Computed values

1. isolated neutral Sr–Pt atom pair, lowest-lying state found, central collision (b = 0), energy in the centre-of-mass frame: scalar-relativistic PBE0 (remark: not checked against measurements) minimum internuclear distance at a collision energy of 300 eV 0.952 angstrom, minimum internuclear distance at a collision energy of 1000 eV 0.712 angstrom, minimum internuclear distance at a collision energy of 3000 eV 0.521 angstrom
2. an isolated pair of neutral Pd and I atoms, lowest electronic state found, head-on collision, by centre-of-mass energy: scalar-relativistic Hartree-Fock (remark: not checked against measurements) minimum internuclear distance at a collision energy of 1 eV 2.060 angstrom, minimum internuclear distance at a collision energy of 3 eV 1.957 angstrom, minimum internuclear distance at a collision energy of 10 eV 1.743 angstrom, minimum internuclear distance at a collision energy of 30 eV 1.505 angstrom, minimum internuclear distance at a collision energy of 100 eV 1.232 angstrom, minimum internuclear distance at a collision energy of 300 eV 0.986 angstrom
3. isolated neutral K–Hf atom pair, lowest-lying state found, central collision (b = 0), energy in the centre-of-mass frame: scalar-relativistic MP2 (remark: not checked against measurements; lacks spin-orbit coupling, which matters here) minimum internuclear distance at a collision energy of 1 eV 2.591 angstrom, minimum internuclear distance at a collision energy of 3 eV 2.102 angstrom, minimum internuclear distance at a collision energy of 10 eV 1.703 angstrom, minimum internuclear distance at a collision energy of 30 eV 1.399 angstrom, minimum internuclear distance at a collision energy of 100 eV 1.082 angstrom
4. isolated neutral Sr–Hg atom pair, lowest-lying state found, central collision (b = 0), energy in the centre-of-mass frame: scalar-relativistic PBE0 (remark: not checked against measurements) minimum internuclear distance at a collision energy of 1000 eV 0.724 angstrom, minimum internuclear distance at a collision energy of 3000 eV 0.526 angstrom
5. isolated neutral Se–Br atom pair, lowest-lying state found, central collision (b = 0), energy in the centre-of-mass frame: scalar-relativistic Hartree-Fock (remark: not checked against measurements) minimum internuclear distance at a collision energy of 1 eV 1.910 angstrom, minimum internuclear distance at a collision energy of 3 eV 1.801 angstrom, minimum internuclear distance at a collision energy of 10 eV 1.609 angstrom, minimum internuclear distance at a collision energy of 30 eV 1.382 angstrom, minimum internuclear distance at a collision energy of 100 eV 1.096 angstrom, minimum internuclear distance at a collision energy of 300 eV 0.836 angstrom
6. an isolated pair of neutral Br and Sb atoms, lowest electronic state found, head-on collision, by centre-of-mass energy: scalar-relativistic MP2 (remark: not checked against measurements) minimum internuclear distance at a collision energy of 1000 eV 0.678 angstrom, minimum internuclear distance at a collision energy of 3000 eV 0.4767 angstrom
7. isolated neutral Cr–Ga atom pair, lowest-lying state found, central collision (b = 0), energy in the centre-of-mass frame: scalar-relativistic ωB97M-V (remark: not checked against measurements) minimum internuclear distance at a collision energy of 1 eV 1.964 angstrom, minimum internuclear distance at a collision energy of 3 eV 1.789 angstrom, minimum internuclear distance at a collision energy of 10 eV 1.524 angstrom, minimum internuclear distance at a collision energy of 30 eV 1.265 angstrom, minimum internuclear distance at a collision energy of 100 eV 0.991 angstrom, minimum internuclear distance at a collision energy of 300 eV 0.750 angstrom
8. isolated neutral Tc–Sn atom pair, lowest-lying state found, central collision (b = 0), energy in the centre-of-mass frame: scalar-relativistic MP2 (remark: not checked against measurements; less sure, as one determinant describes the pair poorly) minimum internuclear distance at a collision energy of 1 eV 2.000 angstrom, minimum internuclear distance at a collision energy of 3 eV 1.901 angstrom, minimum internuclear distance at a collision energy of 30 eV 1.498 angstrom
9. isolated neutral Ti–Bi atom pair, lowest-lying state found, central collision (b = 0), energy in the centre-of-mass frame: scalar-relativistic PBE0 (remark: not checked against measurements; lacks spin-orbit coupling, which matters here) minimum internuclear distance at a collision energy of 1 eV 2.062 angstrom, minimum internuclear distance at a collision energy of 3 eV 1.945 angstrom, minimum internuclear distance at a collision energy of 10 eV 1.731 angstrom, minimum internuclear distance at a collision energy of 30 eV 1.479 angstrom, minimum internuclear distance at a collision energy of 100 eV 1.176 angstrom
10. an isolated pair of neutral Ca and Mo atoms, lowest electronic state found, head-on collision, by centre-of-mass energy: scalar-relativistic LDA (remark: not checked against measurements) minimum internuclear distance at a collision energy of 1 eV 1.832 angstrom, minimum internuclear distance at a collision energy of 3 eV 1.691 angstrom, minimum internuclear distance at a collision energy of 10 eV 1.509 angstrom, minimum internuclear distance at a collision energy of 30 eV 1.298 angstrom, minimum internuclear distance at a collision energy of 100 eV 1.033 angstrom, minimum internuclear distance at a collision energy of 300 eV 0.804 angstrom
11. an isolated pair of neutral Nb and Mo atoms, lowest electronic state found, head-on collision, by centre-of-mass energy: scalar-relativistic MP2 (remark: not checked against measurements; far from CCSD(T), as second order isn't enough) minimum internuclear distance at a collision energy of 30 eV 1.306 angstrom
12. isolated neutral P–Pd atom pair, lowest-lying state found, central collision (b = 0), energy in the centre-of-mass frame: scalar-relativistic PBE0 (remark: not checked against measurements) minimum internuclear distance at a collision energy of 1 eV 1.675 angstrom, minimum internuclear distance at a collision energy of 3 eV 1.596 angstrom, minimum internuclear distance at a collision energy of 10 eV 1.436 angstrom, minimum internuclear distance at a collision energy of 30 eV 1.237 angstrom, minimum internuclear distance at a collision energy of 100 eV 0.999 angstrom, minimum internuclear distance at a collision energy of 300 eV 0.782 angstrom